We ran r2SCAN ΔSCF on r2SCAN+rVV10 geometries on a Si atom (bonded to N and 3 C) of intact adsorbed SiMe3(NMe2) on unfunctionalized (0001) face of hexagonal La₂O₃ (surface concentration Γ = 0.83 nm⁻²) (remark: not checked against measurements) and found that its initial-state contribution to the Si 2p3/2 core-level shift relative to Si bonded to N and 3 C in gaseous SiMe3(NMe2) is 0.68 eV.